Computed values

Formula & Space group & Case & Theory & Remark & ΔE$_{sub}$ [eV] \\
\hline
rhombohedral Co$_2$MoSi$_3$ & No. 160 & Al substituting for Si (AlSi) (site 1 of 3), substitution level 1/12 & mBEEF & doubtful: it includes the strain energy of another functional's geometry & 0.35 \\
wurtz-stannite AgCd$_2$GaS$_4$ & - & Pt substituting for Ag (PtAg), substitution level 1/4 & PBEsol & - & 1.58 \\
tetragonal InAl$_4$P$_5$ & No. 119 & Cd substituting for In (CdIn), substitution level 1/5 & PBEsol & - & 1.13 \\
TiIr2RhAl4 & R-3m & In substituting for Al (8-fold site), 1 in 16 & r²SCAN+D3(BJ) & not the ground state & 1.66 \\
tetragonal AgGaTe$_2$ & No. 122 & Ni substituting for Ag (NiAg), substitution level 1/8 & HSE06 & doubtful: it includes the strain energy of another functional's geometry & -0.06 \\
hexagonal Hf$_5$Sn$_3$ & No. 193 & Sc substituting for Hf (ScHf) (8-fold site), substitution level 1/20 & PBEsol & - & -0.35 \\
monoclinic Cd$_3$ZnSe$_2$Te$_2$ & No. 6 & Cl substituting for Se (ClSe) (next to 3 Cd and 1 Zn), substitution level 1/8 & r2SCAN & - & 0.83 \\
hexagonal Mg$_4$LaCu & No. 189 & Sn substituting for Mg (SnMg) (next to 2 Cu, 2 La and 8 Mg), substitution level 1/24 & PBEsol & doubtful & -1.25 \\
tetragonal CaCuO$_2$ & No. 123 & P substituting for O (PO), substitution level 1/16 & r2SCAN & - & 5.97 \\
rhombohedral Mg$_4$Au$_2$Sn & No. 166 & In substituting for Sn (InSn), substitution level 1/4 & HSE06 & - & -0.02 \\
tetragonal YFeC & No. 131 & La substituting for Y (LaY), substitution level 1/8 & MACE-MPA-0 (machine-learned potential) & - & 0.53 \\
orthorhombic ZrPtSi$_2$ & No. 63 & Ga substituting for Si (GaSi) (3-fold site), substitution level 1/36 & r²SCAN+D3(BJ)-ATM+SOC & doubtful: it includes the strain energy of another functional's geometry & 0.49 \\
SrLa2HfO6 & R3 & S substituting for O (next to 1 Hf, 2 La and 1 Sr), 1 in 18 & SCAN+rVV10 & doubtful: it includes the strain energy of another functional's geometry & 3.21 \\
tetragonal La$_4$PdAg$_3$ & No. 123 & Au substituting for Ag (AuAg) (14-fold site), substitution level 1/12 & SG4 & doubtful: it includes the strain energy of another functional's geometry & -1.05 \\
ZrSi2 & C2/c & Co substituting for Si (next to 2 Si and 6 Zr), 1 in 20 & PBEsol & - & 1.17 \\
trigonal B$_6$PAs$_3$Sb$_2$ & No. 156 & Bi substituting for As (BiAs) (site 1 of 3), substitution level 1/12 & PBEsol & - & 2.11 \\
4Hb-TaS$_2$ & - & Cd substituting for Ta (CdTa) (site 2 of 2), substitution level 1/12 & rVV10 & - & 3.48 \\
tetragonal Sr$_2$AlNbO$_6$ & No. 87 & Cl substituting for O (ClO) (site 1 of 2), substitution level 1/24 & HSE06 & doubtful: it includes the strain energy of another functional's geometry & 5.55 \\
monoclinic Ba$_2$P$_7$Br & No. 11 & Ge substituting for P (GeP) (site 5 of 5), substitution level 1/28 & r2SCAN & - & 1.41 \\
rhombohedral ordered ZnS$_{0.25}$Se$_{0.25}$Te$_{0.5}$ & No. 160 & Al-for-Zn substitution (next to 3 S and 1 Te), 1/16 substitution & HSE06 & doubtful: it includes the strain energy of another functional's geometry & 1.11 \\
Ni$_3$In$_2$Se$_2$ shandite & - & Pt substituting for Ni (PtNi), substitution level 1/12 & r²SCAN+rVV10 & - & -0.22 \\
monoclinic Sc$_3$In$_2$Al$_3$N$_8$ & No. 10 & Si substituting for Al (SiAl) (site 1 of 2), substitution level 1/6 & PBEsol & - & 1.99 \\
hexagonal ScS & No. 194 & W substituting for Sc (WSc), substitution level 1/16 & optB88-vdW & doubtful: it includes the strain energy of another functional's geometry & 5.11 \\
rock-salt PbTe & Fm-3m & Ti substituting for Pb, 1 in 16 & LDA & doubtful: it includes the strain energy of another functional's geometry & 1.00 \\
monoclinic Hf$_8$C$_3$N$_4$ & No. 12 & B substituting for C (BC) (site 1 of 2), substitution level 1/6 & r2SCAN & - & 0.94 \\
rhombohedral Al$_6$Ge$_5$ & No. 167 & Mo substituting for Al (MoAl), substitution level 1/24 & r2SCAN & - & 2.27 \\
trigonal Yb$_3$Si$_5$ & No. 157 & In substituting for Si (InSi) (3-fold site), substitution level 1/15 & r2SCAN & doubtful & 1.18 \\
hexagonal YCuSi & No. 194 & Zn substituting for Si (ZnSi), substitution level 1/8 & optPBE-vdW & doubtful: it includes the strain energy of another functional's geometry & 1.16 \\
rhombohedral Li$_2$TiTeO$_6$ & No. 146 & Pb substituting for Li (PbLi) (3-fold site), substitution level 1/8 & r2SCAN & - & 4.64 \\
tetragonal Ta$_2$Si & No. 140 & Ir substituting for Si (IrSi), substitution level 1/8 & BEEF-vdW & - & 0.44 \\
tetragonal CdAs$_2$ & No. 98 & Pt substituting for Cd (PtCd), substitution level 1/8 & PBEsol & - & 0.75 \\
monoclinic Ge$_7$SSe$_2$Te$_4$ & No. 8 & Bi substituting for Te (BiTe) (site 2 of 4), substitution level 1/12 & rMS-RPBEl & doubtful: it includes the strain energy of another functional's geometry & 1.27 \\